Calculated properties

r²SCAN+rVV10 run on β-Si3N4(10-10) (clean surface), etch step CH2F2(g) → CH2F (on 1 N) + F (on 1 Si), with the surface's N-Si parted (CH2F2 breaking its C-F bond), 1.32 nm² supercell finished: scissile F–C bond length in the transition structure = 1.80 Å